formula  space group  theory  volume [Å³/atom]
tetragonal Y₂BiTe₃  P4̄m2  r2SCAN+rVV10  29.3
orthorhombic TaMo₂S₆  Cmcm  DFT (r2SCAN)  19.4